Computed values

Compound & Symmetry & Theory & Remark & Heat of formation [eV per atom] \\
\hline
trigonal NbZrInC & P$\bar{3}$m1, No. 164 & r²SCAN & - & -0.70 \\
orthorhombic Ta$_{2}$SiGe & Pmc2$_{1}$, No. 26 & vdW-DF3-opt2 & doubtful: it includes the strain energy of another functional's geometry & -0.20 \\